Simulation summary

Fe5Co3 (Pmm2) | r2SCAN | density 8.120 g/cm³ | mean distance to the nearest neighbour 2.448 Å | lattice constant a 2.450 Å | lattice constant b 4.282 Å | lattice constant c 8.890 Å | mean distance from the Fe site to its 12 nearest neighbours 2.566 Å